Na2CuClBr2 (P3m1) by hybrid DFT (HSE06) → calculated smallest direct gap 3.397 eV